When HfN₄Nb₂Ta (#156) is calculated with PET-OMat-S (machine-learned potential), the elastic stiffness constant C44 is 149.3 GPa, the νH is 0.280, the polycrystalline longitudinal sound velocity is 6.858 km s⁻¹, the transverse elastic wave velocity in the polycrystal is 3.791 km s⁻¹ and the θD from elastic constants is 564.7 K.

When CsLiHgF6 (P312) is calculated with PET-MAD-S 1.6 (machine-learned potential), the elastic stiffness constant C44 is 10.43 GPa, the νH is 0.358, the polycrystalline longitudinal sound velocity is 2.869 km s⁻¹, the transverse elastic wave velocity in the polycrystal is 1.349 km s⁻¹ and the θD from elastic constants is 170.5 K.

When Ir₂Pt (#164) is calculated with PET-OMAD-S (machine-learned potential), the elastic stiffness constant C44 is 145.2 GPa, the νH is 0.273, the polycrystalline longitudinal sound velocity is 4.938 km s⁻¹, the transverse elastic wave velocity in the polycrystal is 2.760 km s⁻¹ and the θD from elastic constants is 376.3 K.

We ran Hartree-Fock on Cl₆InK₃ (#148) and found that its elastic stiffness constant C44 is 6.71 GPa, its νH is 0.295, its polycrystalline longitudinal sound velocity is 3.312 km s⁻¹, its transverse elastic wave velocity in the polycrystal is 1.787 km s⁻¹ and its θD from elastic constants is 183.1 K.

When BaHfO₈V₂ (#164) is calculated with PET-MAD-S 1.6 (machine-learned potential), the elastic stiffness constant C44 is 28.41 GPa, the νH is 0.310, the polycrystalline longitudinal sound velocity is 4.899 km s⁻¹, the transverse elastic wave velocity in the polycrystal is 2.570 km s⁻¹ and the θD from elastic constants is 335.2 K.

We ran HSE06 hybrid DFT on Ge₂Pt (#225) and found that its elastic stiffness constant C44 is 13.91 GPa, its νH is 0.443, its polycrystalline longitudinal sound velocity is 3.829 km s⁻¹, its transverse elastic wave velocity in the polycrystal is 1.230 km s⁻¹ and its θD from elastic constants is 159.0 K.

We ran GGA-PBEsol on FGdTe (#129) and found that its elastic stiffness constant C44 is 49.08 GPa, its max. atomic spin moment ms is 6.875 μ_B, its νH is 0.272, its polycrystalline longitudinal sound velocity is 4.058 km s⁻¹, its transverse elastic wave velocity in the polycrystal is 2.271 km s⁻¹ and its θD from elastic constants is 275.1 K.

We ran SevenNet-0 (machine-learned potential) on ScHfNbO6 (P-31c) and found that its elastic stiffness constant C44 is 73.50 GPa, its νH is 0.301, its polycrystalline longitudinal sound velocity is 6.317 km s⁻¹, its transverse elastic wave velocity in the polycrystal is 3.371 km s⁻¹ and its θD from elastic constants is 485.0 K.

When HfMoN₃Zr (#187) is calculated with PET-MAD-S 1.6 (machine-learned potential), the elastic stiffness constant C44 is 141.2 GPa, the νH is 0.243, the polycrystalline longitudinal sound velocity is 6.628 km s⁻¹, the transverse elastic wave velocity in the polycrystal is 3.859 km s⁻¹ and the θD from elastic constants is 572.0 K.

When HgZn3STe3 (P3m1) is calculated with GGA-PBEsol, the elastic stiffness constant C44 is 17.21 GPa, the νH is 0.329, the polycrystalline longitudinal sound velocity is 3.511 km s⁻¹, the transverse elastic wave velocity in the polycrystal is 1.773 km s⁻¹ and the θD from elastic constants is 196.8 K.

When CdGe₂MgP₄ (#82) is calculated with PET-MAD-S 1.6 (machine-learned potential), the elastic stiffness constant C44 is 45.56 GPa, the νH is 0.290, the polycrystalline longitudinal sound velocity is 5.472 km s⁻¹, the transverse elastic wave velocity in the polycrystal is 2.977 km s⁻¹ and the θD from elastic constants is 351.1 K.

When Hf2AuCu (P4/mmm) is calculated with PET-OMAD-S (machine-learned potential), the elastic stiffness constant C44 is 53.77 GPa and the νH is 0.425.

We ran PET-OMat-S (machine-learned potential) on F₆IrLu (#148) and found that its elastic stiffness constant C44 is 25.49 GPa, its νH is 0.157, its polycrystalline longitudinal sound velocity is 2.618 km s⁻¹, its transverse elastic wave velocity in the polycrystal is 1.670 km s⁻¹ and its θD from elastic constants is 215.7 K.

We ran EAM (force field) on AlMgZr₆ (#123) and found that its elastic stiffness constant C44 is 45.74 GPa, its νH is 0.370, its polycrystalline longitudinal sound velocity is 4.861 km s⁻¹, its transverse elastic wave velocity in the polycrystal is 2.207 km s⁻¹ and its θD from elastic constants is 262.6 K.

When BiBr₆CsLi₂ (#148) is calculated with SevenNet-0 (machine-learned potential), the elastic stiffness constant C44 is 3.42 GPa, the νH is 0.321, the polycrystalline longitudinal sound velocity is 2.080 km s⁻¹, the transverse elastic wave velocity in the polycrystal is 1.067 km s⁻¹ and the θD from elastic constants is 105.4 K.

We ran rigid-ion Morse (force field) on O₅Sc₂Sr₂ (#123) and found that its elastic stiffness constant C44 is 34.12 GPa and its νH is 0.320.

When Ba4S3Se (Pm-3m) is calculated with GGA-PBEsol, the elastic stiffness constant C44 is 17.46 GPa, the νH is 0.264, the polycrystalline longitudinal sound velocity is 4.120 km s⁻¹, the transverse elastic wave velocity in the polycrystal is 2.334 km s⁻¹ and the θD from elastic constants is 241.9 K.

We ran MACE-MPA-0 (machine-learned potential) on AuLa₂LiO₂Se₂ (#115) and found that its elastic stiffness constant C44 is 8.71 GPa, its νH is 0.364, its polycrystalline longitudinal sound velocity is 3.647 km s⁻¹, its transverse elastic wave velocity in the polycrystal is 1.685 km s⁻¹ and its θD from elastic constants is 210.2 K.

We ran Stillinger-Weber (force field) on Cd₅HgSSe₅ (#146) and found that its elastic stiffness constant C44 is 28.04 GPa, its νH is 0.265, its polycrystalline longitudinal sound velocity is 3.965 km s⁻¹, its transverse elastic wave velocity in the polycrystal is 2.242 km s⁻¹ and its θD from elastic constants is 246.7 K.

We ran DFT-LDA on AsKSr (#216) and found that its elastic stiffness constant C44 is 12.01 GPa, its νH is 0.290, its polycrystalline longitudinal sound velocity is 3.843 km s⁻¹, its transverse elastic wave velocity in the polycrystal is 2.090 km s⁻¹ and its θD from elastic constants is 214.9 K.

When FePb₂ (#140) is calculated with PET-OMat-S (machine-learned potential), the elastic stiffness constant C44 is 20.65 GPa, the νH is 0.271, the polycrystalline longitudinal sound velocity is 2.681 km s⁻¹, the transverse elastic wave velocity in the polycrystal is 1.503 km s⁻¹ and the θD from elastic constants is 176.0 K.

We ran PET-OMat-S (machine-learned potential) on HfNbRh6 (P4/mmm) and found that its elastic stiffness constant C44 is 163.8 GPa, its νH is 0.262, its polycrystalline longitudinal sound velocity is 5.723 km s⁻¹, its transverse elastic wave velocity in the polycrystal is 3.250 km s⁻¹ and its θD from elastic constants is 435.8 K.

When Co₂P₂Ta (#164) is calculated with MACE-MPA-0 (machine-learned potential), the elastic stiffness constant C44 is 101.0 GPa, the νH is 0.312, the polycrystalline longitudinal sound velocity is 5.543 km s⁻¹, the transverse elastic wave velocity in the polycrystal is 2.895 km s⁻¹ and the θD from elastic constants is 410.1 K.

We ran MACE-MPA-0 (machine-learned potential) on HfMgPd₂ (#123) and found that its elastic stiffness constant C44 is 44.66 GPa, its νH is 0.319, its polycrystalline longitudinal sound velocity is 3.497 km s⁻¹, its transverse elastic wave velocity in the polycrystal is 1.802 km s⁻¹ and its θD from elastic constants is 231.2 K.